DFT results

YCu4In (F-43m), (331) surface by r2SCAN meta-GGA → γ_surf 1.64 J m⁻²
Ca3Ag6In5 (Immm) by Meep, on r2SCAN → wire-grid polarisation extinction ratio for 365 nm light 19.0 dB, transmittance of the wire-grid polariser at a wavelength of 365 nm 64 %
CuBe2GaSe4 (I-42m, no. 121) by r2SCAN meta-GGA → density 5.00 g/cc, energy above the lowest-energy combination of other phases 26 meV per atom, cohesive energy of the solid 3.79 eV atom⁻¹
Sc3TaRu3 (R3m, no. 160) by r2SCAN meta-GGA → density 8.28 g/cc, energy above the lowest-energy combination of other phases 135 meV per atom, cohesive energy of the solid 6.03 eV atom⁻¹, N(EF) 0.63 per eV per atom
FeB (Cmcm) by r2SCAN+rVV10 → heat of formation -0.28 eV atom⁻¹ [experiment: FeB (Pnma): formation enthalpy = -17 kcal/mol (298 K)]
MgZn3Se4 (P-43m, no. 215), temperature: 300, mass of: Mg, mass: 65.4 by Boltzmann equation in r2SCAN, with Mg's mass set to 65.4 → wave-like tunneling fraction of the lattice thermal conductivity at 300 K from the Boltzmann transport equation in r2SCAN with the mass of one element altered 2.03 %, four-phonon contribution to the total scattering rate of heat-carrying phonons at 300 K with one element's mass modified (BTE, r2SCAN) 14.8 %, Λ50 at 300 K (phonon BTE, r2SCAN, mass of one element changed) 103.9 nm, lattice thermal conductivity along the a axis at 300 K from the Boltzmann transport equation in r2SCAN with the atomic mass of one element changed 13.56 W/m·K, r2SCAN lattice thermal conductivity κ_lat in the b direction at 300 K from the Boltzmann transport equation with one element's mass altered 13.56 W/m·K, κL along c at 300 K (r2SCAN BTE, mass of one atomic species changed) 13.56 W/m·K
Cu3SiTe4 (I-42m), (001) surface by r2SCAN meta-GGA → work function 5.13 eV
Li2PdGa (F-43m) by r2SCAN meta-GGA → rms electron velocity at the Fermi level 9.42 10⁵ m/s, a-axis plasma frequency 7.60 eV, ωp (E ∥ b) 7.60 eV, ωp,c 7.60 eV